CdI3 in C2, +2.4% biaxial strain in the (100) plane, other dimensions held | r2SCAN+rVV10 | onset of strong absorption (10 per μm) 2.537 eV | reflectance at 589 nm 19.66 % | refractive index at 589 nm 2.593 | extinction coefficient at 589 nm 0.002 | refractive index at 193 nm 2.044 | extinction coefficient at 193 nm 0.870
HgTiPt6 in P4/mmm | GGA-PBEsol | volume 15.4 Å³ per atom
Ru2PtNiN in P4/mmm, tetragonal, at 10 GPa | WC | density of states within about 0.2 eV of the Fermi level 1.221 states/eV per atom
VPd3 in P63/mmc, hexagonal, (0001) in-plane biaxial strain of +1.5% | r²SCAN | magnetic moment 0.39 μB per atom
Ba4Cu2Au in P1, triclinic, chemically ordered, Cm | r2SCAN+D4 (remark: doubtful: it includes the strain energy of another functional's geometry) | energy relative to the C2/m order -15.94 meV/atom
ordered Mg0.2Zn0.8Se0.4Te0.6 in R3m, rhombohedral | rMS-RPBEl | hole mass (harmonic mean over directions) 0.276 m_e
Sc2ZrCo3 in P4/mmm, tetragonal | GGA-PBEsol | longitudinal speed of sound in a polycrystal 5.664 km/s | transverse speed of sound in a polycrystal 3.011 km/s | elastic Debye temperature 406.6 K
Hf2VW3 in P4/mmm | r²SCAN | density 15.56 g/cm³ | mean distance to the nearest neighbour 2.766 Å | lattice constant a 3.208 Å | lattice constant c 9.947 Å | mean distance from the Hf site to its 14 nearest neighbours 3.039 Å